Calculated properties

crystal  symmetry  functional  abs(CQ) for Zn [MHz]  frequency of the uppermost Zn NQR line [MHz]
Pd8CuZn2  C2/m  DFT-r2SCAN  4.51  1.33